We ran r2SCAN on Ta2Nb5 (R-3m) and found that its resistivity × MFP, worst axis is 5.04 ×10⁻¹⁶ Ω m².

We ran r2SCAN on Cu2IrTi3 (#65) and found that its resistivity × MFP, worst axis is 48.6 ×10⁻¹⁶ Ω m².

We ran r2SCAN on NbZrSc2O (#123) and found that its resistivity × MFP, worst axis is 16.9 ×10⁻¹⁶ Ω m².

We ran r2SCAN on ZrAl3-type InPd3 (#139) and found that its resistivity × MFP, worst axis is 35.4 ×10⁻¹⁶ Ω m².

We ran r2SCAN on Pd2MgCa2 (#15) and found that its resistivity × MFP, worst axis is 22.1 ×10⁻¹⁶ Ω m².

We ran r2SCAN on Ta2V4Ge3C3 (C2/c) and found that its resistivity × MFP, worst axis is 21.6 ×10⁻¹⁶ Ω m².

We ran r2SCAN on PtSc6P2Se3 (#12) and found that its resistivity × MFP, worst axis is 32.4 ×10⁻¹⁶ Ω m².

When HfTi5Ru6 (Immm) is calculated with r2SCAN, the resistivity × MFP, worst axis is 26.1 ×10⁻¹⁶ Ω m².

When In3GaSn (P21/m) is calculated with r2SCAN, the resistivity × MFP, worst axis is 17.1 ×10⁻¹⁶ Ω m².

When InRh4Sr2Ge3 (#115) is calculated with r2SCAN, the resistivity × MFP, worst axis is 31.6 ×10⁻¹⁶ Ω m².

When RhPdAl (I4mm) is calculated with r2SCAN, the resistivity × MFP, worst axis is 10.1 ×10⁻¹⁶ Ω m².

When Sn5Ni3Sb (#10) is calculated with r2SCAN, the resistivity × MFP, worst axis is 27.1 ×10⁻¹⁶ Ω m².

When Bi3Pd2Ca (#26) is calculated with r2SCAN+rVV10, the resistivity × MFP, worst axis is 41.1 ×10⁻¹⁶ Ω m².

When In5AuLa6 (#71) is calculated with r2SCAN, the resistivity × MFP, worst axis is 31.7 ×10⁻¹⁶ Ω m² and the spin polarisation of the current is -15 %.

We ran r2SCAN on Pt4Ca2Si3Sb (#115) and found that its resistivity × MFP, worst axis is 95.6 ×10⁻¹⁶ Ω m².

We ran r2SCAN on GaIn6Mg (#123) and found that its resistivity × MFP, worst axis is 11.4 ×10⁻¹⁶ Ω m².

We ran r2SCAN+rVV10 on SnSb3Se6 (#11) and found that its resistivity × MFP, worst axis is 173 ×10⁻¹⁶ Ω m².

We ran r2SCAN on CaLaY4 (C2/m) and found that its resistivity × MFP, worst axis is 58.3 ×10⁻¹⁶ Ω m².

When Al3Zr4Hf2N3 (#15) is calculated with r2SCAN, the resistivity × MFP, worst axis is 21.8 ×10⁻¹⁶ Ω m².

We ran r2SCAN on Mg2CoNiGe2 (Ibam) and found that its resistivity × MFP, worst axis is 17.9 ×10⁻¹⁶ Ω m².

When Ru4Ta3Ge (#47) is calculated with r2SCAN, the resistivity × MFP, worst axis is 27.2 ×10⁻¹⁶ Ω m².

We ran r2SCAN on V2RhIr3 (Cmmm) and found that its resistivity × MFP, worst axis is 13.6 ×10⁻¹⁶ Ω m² and its spin polarisation of the current is 9 %.

When Co9Ti2Y (#166) is calculated with r2SCAN, the resistivity × MFP, worst axis is 17.0 ×10⁻¹⁶ Ω m² and the spin polarisation of the current is 64 %.

We ran r2SCAN+rVV10 on SnCrSe2 (#11) and found that its resistivity × MFP, worst axis is 259 ×10⁻¹⁶ Ω m².